First-principles data

PBE run on PrFe3Ni (Pnma) finished: ΔEf = 0.15 eV/atom
LDA run on Al4PAsSb2 (P3m1) finished: ΔEf = -0.28 eV/atom
rev-vdW-DF2 run on Mn2PBr (R3m) finished: ΔEf = -0.14 eV/atom
PBEsol run on Mo2PtNiSi4 (Pm) finished: ΔEf = -0.43 eV/atom
optB88-vdW run on PtPdSi2 (P21/m) finished: ΔEf = -0.53 eV/atom
PBE run on Zn4Te3Se (Pm-3m) finished: ΔEf = -0.30 eV/atom
PBE run on Sc2InAlN4 (P2/m) (remark: doubtful: it includes the strain energy of another functional's geometry) finished: ΔEf = -1.06 eV/atom
PBE run on LuCr4Si8 (I4/mmm) finished: ΔEf = -0.24 eV/atom
AM05 run on ZrSn2O (Cmmm) (remark: doubtful: it includes the strain energy of another functional's geometry) finished: ΔEf = -0.65 eV/atom
r2SCAN run on In3Ga (Cmmm) finished: ΔEf = 0.07 eV/atom
PBE+D3(BJ) run on K2La2Sb2O (Imm2) (remark: doubtful: it includes the strain energy of another functional's geometry) finished: ΔEf = -1.29 eV/atom
LDA run on Na2Te (P63/mmc) (remark: doubtful: it includes the strain energy of another functional's geometry) finished: ΔEf = -0.85 eV/atom [expt.: Na2Te (CaF2 type, Fm-3m): formation enthalpy -82 kcal/mol (298 K)]
PBEsol run on LiSbS2 (C2/c) finished: ΔEf = -0.73 eV/atom
r2SCAN run on HfZrTi2O8 (Amm2) (remark: doubtful: it includes the strain energy of another functional's geometry) finished: ΔEf = -3.47 eV/atom
PBE run on PbZrS3 (Pnma) finished: ΔEf = -1.15 eV/atom
PBE run on ζ-Fe2N-type tungsten hemicarbide (remark: doubtful: it includes the strain energy of another functional's geometry) finished: ΔEf = -0.05 eV/atom [expt.: W2C (phase not stated): formation enthalpy -6.3 kcal/mol (298 K, combustion calorimetry)]
PBE+U run on HoEuGa6 (P63/mmc) finished: ΔEf = -0.40 eV/atom
rev-vdW-DF2 run on Al2Sn (I4/mmm) (remark: doubtful: it relaxed to a cell whose proportions differ from the given one's by over 8%) finished: ΔEf = 0.17 eV/atom
PET-OMAD-S (machine-learned potential) run on MoSnS4 (P2/m) (remark: doubtful: it includes the strain energy of another functional's geometry) finished: ΔEf = -0.46 eV/atom
PBEsol run on Zn6TeSe5 (R32) (remark: doubtful: it includes the strain energy of another functional's geometry) finished: ΔEf = -0.33 eV/atom
PET-OMAD-S (machine-learned potential) run on HfPtS4 (P2/m) (remark: doubtful: it includes the strain energy of another functional's geometry) finished: ΔEf = -0.92 eV/atom
PBE run on RuMo2Pd (P4/mmm) finished: ΔEf = 0.23 eV/atom
r2SCAN run on TaOSe (Pmn21) (remark: doubtful: it includes the strain energy of another functional's geometry) finished: ΔEf = -1.54 eV/atom
PBE run on Hf3ZrC3P (Pmmm) finished: ΔEf = -0.95 eV/atom